DFT results

- monolayer SnS2 on a polar monolayer of α-In2Se3-type In2Te3, 2×2 on √3×√3 cells, rotated by 30°, the polar layer strained to fit, the polar layer's dipole away from SnS2, which lies on its sixfold side: HSE06-D3(BJ) on r2SCAN+rVV10 geometries (remark: not checked against measurements) voltage of the top-side vacuum with respect to the bottom-side vacuum -1.048 V
- polar α-In₂Se₃-type monolayer In₂S₃ carrying a GaSe-type AlTe monolayer on top, 1×1 AlTe (GaSe type) cell on 1×1 polar-layer cell, polar layer strained to fit, P pointing away from AlTe, which is on the polar layer's sixfold side: optB86b-vdW (remark: not checked against measurements; rough, as the gap is nearly or fully closed) voltage of the top-side vacuum with respect to the bottom-side vacuum -0.525 V
- monolayer of SnS₂ atop a polar Ga₂Se₃ monolayer isostructural with α-In₂Se₃, 1×1 on 1×1 unit cells, mismatch taken up by the polar layer, its dipole directed away from SnS₂, which is on the side with sixfold coordination: optB86b-vdW (remark: not checked against measurements) voltage of the top-side vacuum with respect to the bottom-side vacuum -1.271 V
- monolayer boron phosphide on a polar monolayer of CuInP2Se6, 2×2 on 1×1 cells, the polar layer strained to fit, the polar layer's dipole towards boron phosphide, which lies on its side with the Cu: optB86b-vdW (remark: not checked against measurements) voltage of the top-side vacuum with respect to the bottom-side vacuum 0.428 V
- Ga₂SeTe₂ quintuple layer of α-In₂Se₃ type (Te-Ga-Te-Ga-Se from the top), polar form = fourfold metal below, reversed form = fourfold metal above, evaluated at the polar form's lattice: r2SCAN+rVV10 (remark: not checked against measurements; the polar form is unstable) voltage of the top-side vacuum with respect to the bottom-side vacuum 1.355 V